Relaxed structures from a DFT study of the reaction AlH3(N(CH3)3)* → AlH2(N(CH3)3)* + H* on Al/Sc-terminated Al3Sc(111) precovered with 2.5 Me-amd per nm²

They can include metastable forms and reference structures, such as a clean host or a free molecule. Learned potentials proposed many of the starting structures, and made any amorphous part.

A slab (Al84C20H45N10Sc28), relaxed in rev-vdW-DF2 with the first 56 atoms held:
187
Lattice="15.3199 0 0 -7.66 13.2674 0 0 0 27.5" pbc="T T F"
Sc 0 0 6
Al 7.66 0 6
Al 2.736 0.948 6
Al 10.396 0.948 6
Sc 5.471 1.895 6
Al 13.131 1.895 6
Al 0.547 2.843 6
Al 8.207 2.843 6
Al 3.283 3.791 6
Sc 10.943 3.791 6
Al -1.641 4.738 6
Al 6.019 4.738 6
Sc 1.094 5.686 6
Al 8.754 5.686 6
Al -3.83 6.634 6
Al 3.83 6.634 6
Al -1.094 7.581 6
Sc 6.566 7.581 6
Al 1.641 8.529 6
Al 9.301 8.529 6
Sc -3.283 9.477 6
Al 4.377 9.477 6
Al -0.547 10.424 6
Al 7.113 10.424 6
Al -5.471 11.372 6
Sc 2.189 11.372 6
Al -2.736 12.32 6
Al 4.924 12.32 6
Al 6.019 0.316 8.364
Al 13.678 0.316 8.364
Al 1.094 1.264 8.364
Sc 8.754 1.264 8.364
Al 3.83 2.211 8.364
Al 11.49 2.211 8.364
Sc -1.094 3.159 8.364
Al 6.566 3.159 8.364
Al 1.641 4.107 8.364
Al 9.301 4.107 8.364
Sc 4.377 5.054 8.364
Al 12.037 5.054 8.364
Al -0.547 6.002 8.364
Al 7.113 6.002 8.364
Al 2.189 6.95 8.364
Sc 9.848 6.95 8.364
Al -2.736 7.897 8.364
Al 4.924 7.897 8.364
Sc 0 8.845 8.364
Al 7.66 8.845 8.364
Al -4.924 9.793 8.364
Al 2.736 9.793 8.364
Al -2.189 10.74 8.364
Sc 5.471 10.74 8.364
Al 0.547 11.688 8.364
Al 8.207 11.688 8.364
Sc -4.377 12.636 8.364
Al 3.283 12.636 8.364
Sc 12.04 0.626 10.729
Al 4.895 3.459 10.734
Al -0.048 4.391 10.693
Sc 7.64 4.444 10.737
Al 2.729 5.368 10.684
Al 10.401 5.355 10.699
Sc -2.189 6.315 10.742
Al 0.538 7.298 10.678
Al 8.169 7.262 10.693
Al -1.643 9.184 10.733
Sc 8.807 10.109 10.705
Al -6.026 12.951 10.746
Al 4.382 0.64 10.759
Al -0.57 1.577 10.799
Al 7.12 1.615 10.789
Al 9.808 2.5 10.765
Al 12.611 3.468 10.768
Al 5.403 6.273 10.826
Al -4.39 8.147 10.812
Al 6.004 9.202 10.798
Al 1.088 10.123 10.784
Al -3.839 11.103 10.815
Al 3.829 11.075 10.772
Sc -1.1 12.039 10.786
Al 6.59 11.994 10.772
Al 1.637 12.984 10.767
Sc 2.155 2.498 10.871
Sc 3.268 8.251 10.855
Sc 1.053 5.659 12.898
Sc 10.962 3.786 13.035
Al 8.907 5.718 13.004
Al -0.944 7.587 12.997
Al 9.201 8.448 13.02
Al -0.501 10.322 13.038
Al 7.176 10.449 13.031
Al 7.793 0.133 13.12
Al 2.842 0.702 13.112
Al 3.299 3.897 13.059
Sc 6.519 7.557 13.14
Sc -3.27 9.463 13.149
Al 4.995 12.239 13.133
Al 10.394 1.034 13.194
Sc 5.468 1.907 13.246
Al 13.124 1.912 13.208
Al -1.633 4.717 13.247
Al 3.657 6.564 13.165
Sc 0.031 0.016 13.272
Al 8.211 2.893 13.252
Al 6.006 4.713 13.26
Al 11.521 6.545 13.333
Al 4.439 9.505 13.316
Al -5.483 11.329 13.279
Sc 2.234 11.385 13.28
Al 0.556 2.883 13.463
Al -2.415 12.295 13.541
Al 1.559 8.48 13.559
N 6.083 6.058 14.693
N -3.774 7.963 14.677
C -5.015 8.796 14.747
N -4.686 10.261 14.73
C 4.854 6.922 14.826
N 5.201 8.38 14.754
N 0.096 0.508 15.448
N 5.165 1.483 15.417
N 0.723 2.731 15.406
N -1.911 12.513 15.449
H 4.596 3.496 15.505
H 1.509 4.665 15.46
N 1.428 8.76 15.513
H -0.991 10.632 15.508
N 2.298 10.906 15.455
H 3.231 12.786 15.474
H 7.747 5.188 15.648
H 0.404 6.943 15.628
H 7.329 11.733 15.562
H -2.146 7.116 15.697
H 9.186 7.309 15.83
H 5.824 10.104 15.778
C 6.837 5.751 15.916
C -3.014 7.76 15.915
C 9.402 8.384 15.905
H 8.451 8.937 15.872
H -4.41 12.002 15.884
H 3.711 5.516 16.021
C 5.534 9.066 16.008
C -4.627 10.935 16.035
C 5.472 0.386 16.106
C 0.348 1.64 16.097
C 0.995 3.962 16.139
C 4.04 6.565 16.062
H 3.153 7.207 16.11
C 4.726 2.644 16.189
C 1.856 9.863 16.153
C -1.241 11.452 16.198
C 2.86 12.038 16.195
C 7.351 12.609 16.23
C 0.726 7.75 16.303
H -2.627 8.706 16.335
H 0.073 4.456 16.501
H 7.154 6.656 16.458
H 6.257 5.124 16.616
H 6.371 8.598 16.553
H -5.592 10.865 16.567
H -0.297 11.807 16.645
H 3.749 2.472 16.68
H -3.614 7.253 16.693
H 4.668 9.109 16.695
H -3.852 10.515 16.699
H 6.335 12.717 16.654
H -0.184 8.157 16.778
H 3.722 11.748 16.823
H 2.109 12.552 16.823
H 9.867 8.568 16.892
H 5.46 2.946 16.957
H 1.672 3.807 16.997
H 4.615 6.705 16.996
H -1.869 11.022 17
H 8.057 12.373 17.045
H 1.35 7.301 17.097
C 5.508 0.431 17.616
C 0.215 1.745 17.599
C 1.805 9.871 17.664
H -0.297 2.677 17.875
H -0.345 0.909 18.025
H 4.607 0.927 18.004
H 6.373 1.02 17.963
H 0.766 9.771 18.013
H 1.209 1.768 18.077
H 2.358 9.011 18.072
H 2.222 10.784 18.096
H -2.089 12.705 18.067
